DFT results

InGaZnO4 (amorphous, low density, 4.75 g/cm³), O atom (bonded to 2 Ga and 1 Zn; 3.37 Å from the defect) at an O vacancy holding one H (charge +1; as H on metal; the missing O was bonded to 2 In, 1 Ga and 1 Zn; nearest metals Ga at 2.0 Å, In at 2.0 Å, In at 2.5 Å, Zn at 2.8 Å and Zn at 3.5 Å) by LAK on r2SCAN geometries (remark: such values missed their lab check; a learned potential made the glass; the sign means little, as η is near 1) → quadrupole coupling C_Q of ¹⁷O 4.63 MHz